formula & symmetry & theory & result \\
\hline
Rb2CuTaTe4 & Fddd, #70 & r2SCAN+rVV10 & calculated smallest direct gap 1.43 eV; calculated band-gap energy (incl. SOC) 1.08 eV \\
SrCrNpO6 & P-31c, #163 & DFT-HSE06 & calculated smallest direct gap 2.62 eV \\